compound & space group & case & functional & remark & result \\
\hline
MgNi4Sb2 & R-3m & - & HSE06 hybrid DFT & doubtful: it relaxed to a cell whose proportions differ from the given one's by over 8% & electronic density of states near the Fermi level (within about 0.2 eV) 0.459 states/eV per atom \\
monoclinic La$_{8}$Pt$_{2}$Se$_{2}$TeS$_{3}$ & C2/m, no. 12 & - & r2SCAN meta-GGA & - & cell parameter a 14.99 Å; cell parameter along the b axis 8.471 Å; lattice parameter c 8.639 Å; crystallographic density D$_{x}$ 6.940 g/cm3; mean NN distance 2.968 Å; conventional unit cell angle β 124.8 degrees \\
double perovskite LiLa$_{2}$TaO$_{6}$ & - & under 6 GPa & r2SCAN+D3(BJ)-ATM & - & volume 12.2 Å^3/atom \\
tetragonal Mn$_{2}$RuGaN & P4/mmm, no. 123 & - & PET-OMat-S (machine-learned potential) & - & formation enthalpy -0.25 eV/atom \\